We ran rev-vdW-DF2 on the reaction Al(MeCp)I2* → AlI2* + (MeCp)* on Al-terminated D023-ZrAl3(110) and found that its Al-C distance in the transition state (breaking bond) is 2.49 Å, its magnitude of the transition state's imaginary frequency (rigid slab) is 30 cm-1, its net Bader charge on the adsorbate in the transition state is -1.39 e and its zero-point correction to the forward barrier is -0.03 eV.

We ran rev-vdW-DF2 on the reaction Al(CH3CH(CH2)CH3)* → Al* + CH3CH(CH2)CH3* on Al/Cu-terminated η2-CuAl(001) (axes b < c < a) (remark: the barrier may be too low, as DFT didn't follow the whole path) and found that its Al-C distance in the transition state (breaking bond) is 2.63 Å, its magnitude of the transition state's imaginary frequency (rigid slab) is 16 cm-1, its net Bader charge on the adsorbate in the transition state is -0.49 e and its zero-point correction to the forward barrier is -0.03 eV.

We ran rev-vdW-DF2 on the reaction Al(CH3CH(CH2)CH3)I* → AlI* + CH3CH(CH2)CH3* on Al/Cu-terminated θ-CuAl2(101) and found that its Al-C distance in the transition state (breaking bond) is 2.60 Å, its magnitude of the transition state's imaginary frequency (rigid slab) is 101 cm-1, its net Bader charge on the adsorbate in the transition state is -0.13 e and its zero-point correction to the forward barrier is -0.03 eV.

When the reaction Al(CH3)3* → Al(CH3)2* + CH3* on Al-terminated RuAl(100) precovered with 1.9 dmbd per nm² (1.61 nm² cell, dmbd: 2,3-dimethylbutadiene) is calculated with rev-vdW-DF2, the Al-C distance in the transition state (breaking bond) is 3.60 Å, the magnitude of the transition state's imaginary frequency (rigid slab) is 182 cm-1, the net Bader charge on the adsorbate in the transition state is -0.40 e and the zero-point correction to the forward barrier is -0.06 eV.